Simulation summary

Calculations on Ba5 La2 Sr1 Zn8 in I4/mmm with PET-MAD-S 1.6 (machine-learned potential) yield a lowest ω_opt(Γ) (< 0 if imaginary) of 29.98 cm-1.
With r²SCAN+rVV10, we obtain for Ce2 O6 Ti1 in P3̄m1 a lowest ω_opt(Γ) (< 0 if imaginary) of -255.4 cm-1.
With rVV10, we obtain for SrCdSCl2 in P2/m a lowest ω_opt(Γ) (< 0 if imaginary) of 24.45 cm-1.
With PET-OMat-S (machine-learned potential), we obtain for Al1 As3 Ga2 in I4̄m2 (-1.2% (001) biaxial strain) a lowest ω_opt(Γ) (< 0 if imaginary) of 71.30 cm-1.
Calculations on Sn4AlC2Se in P-6m2 with PET-MAD-S 1.6 (machine-learned potential) yield a lowest ω_opt(Γ) (< 0 if imaginary) of 13.34 cm-1.
Calculations on CO2 in P42/mnm (at 3 GPa) with DFT (LDA) yield a lowest ω_opt(Γ) (< 0 if imaginary) of 166.6 cm-1.
With SevenNet-l3i5 (machine-learned potential), we obtain for PbOsF6 in R-3 a lowest ω_opt(Γ) (< 0 if imaginary) of -49.51 cm-1.
With SevenNet-l3i5 (machine-learned potential), we obtain for C2 Hf4 In1 Sb1 in P6̄m2 a lowest ω_opt(Γ) (< 0 if imaginary) of 35.05 cm-1.
With SevenNet-0+D3(BJ) (machine-learned potential), we obtain for ScAl3S4F4 in P3m1 a lowest ω_opt(Γ) (< 0 if imaginary) of 72.64 cm-1.
With PET-MAD-S 1.6 (machine-learned potential), we obtain for Cl6 Mg1 Sn1 in P312 a lowest ω_opt(Γ) (< 0 if imaginary) of 99.14 cm-1.
Calculations on Co3 Cu2 Ni1 Pd2 in P4̄m2 with EAM (force field) yield a lowest ω_opt(Γ) (< 0 if imaginary) of 109.0 cm-1.
Calculations on Cd3 Hg2 Se2 Te3 in Cm with Stillinger-Weber (force field) yield a lowest ω_opt(Γ) (< 0 if imaginary) of 27.20 cm-1.
With DFT-PBEsol, we obtain for Bi2 Nb3 P2 Zr1 in P3m1 a lowest ω_opt(Γ) (< 0 if imaginary) of 72.29 cm-1.
Calculations on Cl8 K2 Mg2 Pd1 in C2/m with DFT-r2SCAN yield a lowest ω_opt(Γ) (< 0 if imaginary) of -88.58 cm-1.
With DFT-PBEsol, we obtain for ScPO4 in P6222 a lowest ω_opt(Γ) (< 0 if imaginary) of -40.99 cm-1, an average high-frequency dielectric constant of 2.581, a long-wavelength index of refraction (isotropic average) of 1.606 and a refractive index difference ne − no of 0.020.
With PET-OMat-S (machine-learned potential), we obtain for Sc5Ag4Tl in P4/mmm a lowest ω_opt(Γ) (< 0 if imaginary) of 41.86 cm-1.
Calculations on L12 AgCu3 in Pm-3m with SevenNet-l3i5 (machine-learned potential) yield a lowest ω_opt(Γ) (< 0 if imaginary) of 123.5 cm-1.
With PET-OMat-S (machine-learned potential), we obtain for Ta3Ru4Zn in R-3m a lowest ω_opt(Γ) (< 0 if imaginary) of 102.3 cm-1.
Calculations on As2 O1 Pb4 in I4mm with DFT-r2SCAN yield a lowest ω_opt(Γ) (< 0 if imaginary) of -64.83 cm-1.
With DFT-r2SCAN, we obtain for ordered GeSe₀.₅Te₀.₅ in P4/mmm a lowest ω_opt(Γ) (< 0 if imaginary) of -128.5 cm-1.
Calculations on Cu2 Rh1 in Cmcm with DFT-PBEsol yield a lowest ω_opt(Γ) (< 0 if imaginary) of 108.3 cm-1.
With HSE06+D3(BJ), we obtain for C₈H₆Se₂ in P2₁/c a lowest ω_opt(Γ) (< 0 if imaginary) of 31.40 cm-1.
Calculations on Al1 Cu4 Mg3 in I4/mmm with DFT-PBEsol yield a lowest ω_opt(Γ) (< 0 if imaginary) of 55.65 cm-1.
Calculations on Sr3Ca3Zn2 in Pmm2 with PET-OMat-S (machine-learned potential) yield a lowest ω_opt(Γ) (< 0 if imaginary) of 54.97 cm-1.